r²SCAN+rVV10 predicts that triclinic C3H10CaCl2N2O4 in P-1, triclinic has an E(VB) − E(VB−1) of 0.00 eV.
r²SCAN+rVV10 predicts that monoclinic K2TcI2Br4 in C2/m, monoclinic has a mean Tc spin magnetic moment including the spin polarization it induces of 3 Bohr magnetons.
r²SCAN+rVV10 predicts that BaCaMnTe3 in Cmcm has a mean atomic volume of 33.3 Å^3/atom.
r2SCAN predicts that cubic Hf2MnRh in Fm-3m, cubic has a D(E_F) of 0.25 per eV per atom.
r2SCAN predicts that orthorhombic Zr4NiRu3 in Pmmm, orthorhombic has a nickel electric field gradient (V_zz) of -2.64 ×10²¹ V/m², an asymmetry parameter of the electric field gradient at Ni of 0.08, an unsigned quadrupole coupling constant (QCC) of Ni of 10.3 MHz and a frequency of the uppermost Ni NQR line of 5.17 MHz.
r²SCAN+rVV10 gives rhombohedral TiV3Se8 in R-3m, rhombohedral an ω_p of 2.09 eV, a root mean square (RMS) electron velocity on the Fermi surface of 4.35 ×10⁵ m/s, a product of resistivity and mean free path of 56.5 ×10⁻¹⁶ Ω m², a plasma frequency along the direction where it is lowest of 0.57 eV, a maximum plasma energy ħω_p of 2.53 eV and a product of bulk resistivity and mean free path (ρ_0λ) along the optimal axis of 39.4 ×10⁻¹⁶ Ω m².
r²SCAN shifted to the HSE06 gap predicts that orthorhombic SrNp(PO4)2 in Cmce, orthorhombic has a long-wavelength limit of the optical refractive index n_∞ of 1.75, a high-frequency dielectric constant of 3.07, a real refractive index (589 nm) of 1.78, a static electronic birefringence of 0.040, an optical birefringence at 589 nm of 0.042 and a V_d of 43.
r²SCAN+rVV10 gives tetragonal AgCu2SbTe4 in I-42m, tetragonal a D(E_F) of 0.12 per eV per atom.
r2SCAN predicts that SrAuAl6 in P4/mmm has a lightness in the CIE L*a*b* color space of 79, a redness (a*) of -3, a CIE b* of -4 and a C* (CIELAB color) of 5.
r2SCAN gives rhombohedral BaIrZnIn in R3m, rhombohedral a modulus of rigidity (G) of 17.2 GPa, an E-modulus of 46.9 GPa, a transverse contraction ratio of 0.36, a ρ_calc of 8.09 g cm⁻³, a bulk modulus (K) of 55.3 GPa and a Ranganathan–Ostoja-Starzewski anisotropy index of 0.53.
r²SCAN+rVV10 predicts that orthorhombic Cs2CuMnSe4 in Fddd, orthorhombic has a cesium electric field gradient (V_zz) of 5.87 ×10²¹ V/m², an asymmetry parameter of the electric field gradient at Cs of 0.64, an unsigned quadrupole coupling constant (QCC) of Cs of 0.487 MHz, a frequency of the uppermost Cs NQR line of 0.100 MHz, a copper electric field gradient (V_zz) of 0.22 ×10²¹ V/m² and an asymmetry parameter of the electric field gradient at Cu of 0.16.
r2SCAN predicts that triclinic Tl2Ag5F12 in P-1, triclinic has an E(VB) − E(VB−1) in the spin channel of the valence-band maximum of 0.00 eV.